Task: estimate the SCAN result for TaC2 in P6/mmm, No. 191.
Answer: density of states within about 0.2 eV of the Fermi energy 0.428 states/eV per atom and ⟨v_F⟩ 7.945 10⁵ m/s

Q: What does RPBE+D3+SOC give for rock-salt MgSe (uniaxially strained by -1.5% along [110])?
A: The average volume per atom is 20.3 Å³ per atom.

Task: estimate the LDA result for CsCl-type RhAl (remark: without LO-TO splitting).
Answer: ω_max(Γ) 294 cm^-1

Q: What does PBEsol give for ordered CdS0.5Se0.5 in P-4m2, No. 115 (biaxially strained by -2.4% in the (001) plane)?
A: The length of lattice vector a is 4.113 Å, the c lattice constant is 6.165 Å, the mass density is 5.346 g/cc, the nearest-neighbor distance averaged over all atoms is 2.549 Å, the minimum first-shell coordination distance d_min of Cd is 2.528 Å and the longest center-to-vertex distance in the Cd coordination polyhedron is 2.614 Å.